## monoclinic H₄MnO₂BrCl (Cm)
HSE results
net magnetization: 0.56 μB/atom